Simulation summary

Compound	Symmetry	Case	Functional	Remark	Result
single Al adatom at a B-type step on Al(111) with Ge in every other edge site	-	-	r²SCAN+rVV10	this method missed its lab check on barriers; the adatom is metastable, as it's lower once it enters or rearranges the surface; the added element's arrangement is assumed	diffusion barrier for hops on the terrace above the step 0.119 eV; Ed for hopping along the lower side of the step edge 0.306 eV; Ea for step descent by hopping (initial state at the upper step edge) 0.091 eV; ΔEES for the hopping mechanism, ETS(descent) − ETS(terrace) 0.089 eV; exchange barrier for interlayer transport down the step, measured from the upper-edge site 0.021 eV; additional step-edge barrier for exchange descent, taken as descent saddle energy minus terrace saddle energy 0.020 eV
ferroelectric Pca2_1 HfO2(001) film sandwiched between Mo(110) electrodes under short-circuit conditions	-	8 cation planes thick, bcc Mo strained to fit the film, abrupt single-domain model, polarization counted from cubic fluorite, with 1 O removed for each outermost cation at its top interface	PBEsol on r²SCAN+rVV10 geometries	not checked against measurements	change in mean electron barrier of both interfaces on polarization reversal (Pup − P_down) -0.75 eV
aniline adsorbed on GaAs(110), with one OH on each top Ga and one H on each top As	-	associative (non-dissociative) adsorption at 0.74 nm⁻²	RPBE-D3//r²SCAN+rVV10	not checked against measurements; the clean slab may have lower forms; a bond of the surface opens	Ead (negative values indicate attraction to the surface) -0.75 eV
cubic BN (F-43m) with O on 1.56% of the N sites (1.3×10²¹ cm⁻³)	-	periodic array of neutral dopants, at the undoped r2SCAN lattice, no spin-orbit coupling	DFT-r2SCAN	not checked against measurements	number of conduction electrons per impurity atom 1
diffusion of the interstitial O along the coincidence interface of tetragonal WSi2(110) with Si-terminated 3C-SiC(111)	-	surface cell ratio 4:9, misorientation 0.2°, ε1 = -1.7% and ε2 = -2.5% in SiC	DFT-PBEsol	the same calculation in r2SCAN missed its lab check; an idealized interface	segregation energy relative to the same defect in bulk WSi2 (negative = favourable) -4.14 eV
wurtzite GaN	-	As_N-Cd_Ga complex, charge +1, atom: As with 3 Ga at 2.29 to 2.30 Å and 1 Cd at 2.46 Å, part of the defect	DFT-r2SCAN	-	net Bader charge on As in the ground state -0.53 e
t-ZrO2 (101) slab in vacuum (P42/nmc, 6 cation layers)	-	Nd one cation layer below the outermost, 2 Nd-for-Zr substitution and 1 missing O per 45 Å² cell, nothing adsorbed, axes of the 3.6 × 3.6 × 5.2 Å cell	r²SCAN on r²SCAN+rVV10 geometries	not checked against measurements	Nd solution energy with hexagonal Nd2O3 as source and monoclinic ZrO2 as sink -0.510 eV per Nd; ΔE_vac(doped) − ΔE_vac(undoped) with ΔE_vac taken as dopant-side face minus far face -1.20 eV
P21/c HfO2 with 3.12% of the cations replaced by Mg and 3.12% by W	-	zero pressure, one Hf30MgWO64 SQS	DFT-r2SCAN	not checked against measurements	shortest cell edge in the pseudocubic setting 5.106 Å; middle pseudocubic lattice parameter 5.169 Å; largest of the three pseudocubic cell lengths 5.290 Å
diamond cubic Si	Fd-3m	interstitial Ca, charge 0, spin 1, about C3v symmetry, nucleus: Si with 4 Si at 2.34 to 2.36 Å, 4.56 Å from the atom with the most spin, mean of 6 alike	DFT-HSE06	probably depends on the cell's size; rough, as it's sensitive to the k-mesh; the isotropic part lacks core polarization	smallest-magnitude principal value of the ²⁹Si hyperfine tensor -17.2 MHz; middle principal silicon-29 HFC value by magnitude -17.4 MHz; silicon-29 hyperfine interaction along the principal axis of strongest coupling -17.4 MHz
one Cl atom replacing one O atom in amorphous In-Ga oxide (In:Ga atomic ratio 2:1)	-	O site with Ga–O bonds of 1.85 and 2.23 Å and In–O bonds of 2.17 and 2.18 Å before substitution	DD-PBE0	a learned potential made the glass; not checked against measurements; one site in one model	Fermi level, counted upwards from the conduction band minimum, at which the ion takes two electrons and parts into a neutral O vacancy and a distant ion (charge +1) 0.18 eV
the aqueous cleavage of the Si-Si bond of SiH2(OH)-SiH3 (a cluster model of silicon) by acid hydrolysis with H3O⁺	-	3 further explicit waters, etchant at 1 mol/L, an alternative to the lowest path found, associative path	DLPNO-CCSD(T)/CBS//B3LYP-D4 plus ωB97M-V/SMD solvation	this method missed its lab check; probably too high, as the hydronium must stay beside the bond	ΔG‡(25 °C, largest rise from reactants or any earlier minimum) 168.9 kJ/mol
first intermediate in the aqueous cleavage of the Si-C bond of SiF3-CH2F (a cluster model of a low-k film, as made or after a plasma) by HF2⁻	-	3 further explicit waters, etchant at 1 mol/L, associative path; at this point: adduct	ωB97M-V/SMD//B3LYP-D4	-	WBI(Si–C_leaving) 0.73; partial charge on the central Si from IAO population analysis 1.96 e; IAO charge q(C) of the leaving atom -0.40 e
excess boron atom in a-W2N	-	zero-point energy omitted, average of the model structures	PBEsol on rescaled r²SCAN geometries	not checked against measurements; the glass itself settled at a site, which makes this unsure; a most stable site has a host atom moved to another place, and a lower one may have been missed; a cell of the glass isn't fully settled; a learned potential made the glass	solution energy at the most stable site per atom, relative to α-rhombohedral B -1.51 eV
amorphous In-Ga oxide (In:Ga = 1:2)	-	O atom (bonded to 1 In and 2 Ga; 3.32 Å from the defect) at an O vacancy (charge 0; the missing O was bonded to 3 In and 1 Ga; nearest metals Ga at 1.8 Å, In at 2.0 Å, In at 2.0 Å, In at 2.8 Å and In at 3.6 Å)	LAK on r²SCAN geometries	such values missed their lab check; a learned potential made the glass	¹⁷O quadrupole coupling C_Q (eQV_zz/h) 3.84 MHz
the reaction AlH2(acac)* → AlH(acac)* + H* on Al/Ru-terminated RuAl(110)	-	acac: acetylacetonate	rev-vdW-DF2	this method puts whole depositions too far uphill	ΔE_rxn (species adsorbed separately) 0.08 eV
an O vacancy with added N near the interface of Al2O3 on Ge(001)	-	0.4 Å into the amorphous Al2O3 from interface 1, the upper (001) face of Ge against Al2O3	TASK	one site in one model; shallow levels aren't counted	most stable defect charge state with the Fermi energy at the top of the germanium valence band 0.00 e; charge state of lowest formation energy at the Ge conduction band minimum -1 e